DFT results

Compound & Symmetry & System & Method & Mean radial shift ⟨Δr⟩ of the defect's first neighbours (negative if inward) [angstrom] & Displacement d_max of the most displaced host atom [angstrom] \\
\hline
InAl2N3 & P3m1 & neutral nitrogen monovacancy (site 1 of 6), 36 atoms per supercell & r2SCAN & 0.023 & 0.549 \\
MnS (manganese(II) sulfide) & R-3m & neutral sulfur monovacancy, 28 atoms per supercell & PBE & -0.241 & 0.639 \\
ordered InSb0.75As0.25 & P-43m & neutral arsenic monovacancy, 32 atoms per supercell & PBE & -0.114 & 0.721 \\
ordered Si0.875Ge0.125 & P-43m & neutral silicon monovacancy (next to 4 Si), 32 atoms per supercell & PBE & -0.292 & 0.449 \\
B1 cadmium(II) oxide & - & neutral oxygen monovacancy, 32 atoms per supercell & r2SCAN & -0.022 & 0.022 \\
YSc5N6 & P-3m1 & neutral nitrogen monovacancy (site 2 of 3), 36 atoms per supercell & PBEsol & 0.113 & 0.114 \\
MoO3 (molybdenum(VI) oxide) & Pnna & neutral oxygen monovacancy (next to 2 Mo), 32 atoms per supercell & PBEsol & 0.087 & 0.249 \\
SbSeI & Pnma & neutral I-on-Se antisite, 24-atom cell & PBE+D3(BJ) & 0.194 & 0.351 \\
Rb2Hf2O5 & P4/mmm & neutral oxygen monovacancy (4-fold site), 36 atoms per supercell & PBE & 0.096 & 0.176 \\
MgZn5Te6 & P1 & neutral zinc monovacancy (site 2 of 5), 24 atoms per supercell & PBEsol & -0.184 & 0.229 \\
ZrW2 & I41/amd & neutral zirconium monovacancy, -2.4% biaxial strain in the (001) plane, 24-atom supercell & PBE & -0.009 & 0.028 \\
HfPtSi & Pnma & neutral silicon on the hafnium site, 24 atoms per supercell & PBE & -0.003 & 0.196 \\
ordered Mg0.5Zn0.5O & P3m1 & neutral oxygen monovacancy (site 5 of 6), 36 atoms per supercell & PBEsol & -0.092 & 0.309 \\
chalcopyrite BeSiAs2 & - & neutral silicon on the beryllium site, 32 atoms per supercell & r2SCAN & 0.110 & 0.113 \\
ordered Si0.5Ge0.5 & Cm & neutral silicon on the germanium site (site 1 of 5), 30 atoms per supercell & PBE & -0.044 & 0.046 \\
α-cristobalite silicon dioxide & - & neutral silicon monovacancy, 24 atoms per supercell & PBEsol & -0.212 & 0.575 \\
SrTiNi2Sb2 & R3m & neutral nickel on the antimony site (4-fold site), 24 atoms per supercell & PBEsol & -0.152 & 0.173 \\
MgZn2O3 & P1 & neutral magnesium monovacancy (site 1 of 2), 24 atoms per supercell & PBE & 0.212 & 0.221 \\
Mo4SSe3Te4 & Pm & neutral selenium monovacancy (site 3 of 3), 24 atoms per supercell & r2SCAN+rVV10 & -0.029 & 0.073 \\
HfGe2SiO8 & Cmmm & neutral germanium monovacancy, 24 atoms per supercell & PBEsol & 0.152 & 0.764 \\
Si2CGe & P3m1 & neutral silicon on the germanium site (site 1 of 3), 36 atoms per supercell & PBE & -0.038 & 0.042 \\
ordered Hf0.5Zr0.5N & P4/nmm & neutral hafnium on the zirconium site, 32 atoms per supercell & PBEsol & -0.035 & 0.038 \\
Zr2Al & I4/mcm & neutral aluminum monovacancy, -0.8% biaxial strain in the (001) plane, 24-atom supercell & PBEsol & -0.010 & 0.041 \\
ordered WSe0.25Te1.75 & Pm & neutral selenium on the tellurium site (site 2 of 7), 24 atoms per supercell & rVV10 & -0.045 & 0.047 \\
TaW3Se4Te4 & P3m1 & neutral Te-on-Se antisite (site 1 of 4), 36-atom cell & r2SCAN+rVV10 & 0.108 & 0.108 \\
InGaPSb & R3m & neutral Ga-on-In antisite, under -0.75% of biaxial strain in the (0001) plane (on the ordered crystal's own axes), 28-atom cell & PBEsol & -0.137 & 0.139 \\
InGa3Se2S2 & P3m1 & neutral Se vacancy (next to 3 In), 32-atom cell & PBE+D3(BJ) & -0.262 & 0.273 \\
Na6AsPS8 & P-4 & neutral sodium monovacancy (site 3 of 4), 32 atoms per supercell & r2SCAN & 0.083 & 0.316 \\
NbSSe & P-6m2 & neutral sulfur monovacancy, 24 atoms per supercell & PBE+D3(BJ) & 0.157 & 0.446 \\
WMoS3Se & P3m1 & neutral sulfur monovacancy (site 2 of 3), 24 atoms per supercell & PBE+D3(BJ) & -0.028 & 0.036 \\
CuPt-ordered GaP0.5As0.5 & - & neutral gallium monovacancy (next to 1 As and 3 P), 28 atoms per supercell & PBEsol & -0.205 & 0.356 \\
L11 PtCu & - & neutral copper monovacancy, 32 atoms per supercell & PBEsol & -0.020 & 0.024 \\